formula, space group, system, functional, remark, ionization energy [eV]
(001)-oriented β-OsP₄ surface, -, 11.7 Å film, HISS, -, 5.70
(110)-oriented Pb₃SeSn₃Te₅ surface, P2/m, 11.6 Å film, GGA-PBEsol, -, 4.36
AlO₃Si, -, "(101̄0) surface slab, about 8 Å thick (on the ordered crystal's own axes), with Te for the outermost O", HSE, -, 3.98
(010)-oriented barytocalcite Ba₀.₅Ca₀.₅CO₃ surface, -, 7.8 Å film, GGA-PBEsol, -, 5.69
ordered Sn₀.₅Ge₀.₅SSe, Cm, "2D sheet, 1 layer", TM, doubtful, 5.92
(010)-oriented AsBi₃Se₃ surface, P2₁/m, 10.5 Å film, HSE, -, 5.01
ZnInAsSe, R3m, "(11-20) surface, 16.7 Å film", r2SCAN+SOC, -, 5.33
Cu₃InSe₄ (copper indium selenide), I4̄2m, "(100) surface, 5.6 Å film", r2SCAN+D4, -, 5.06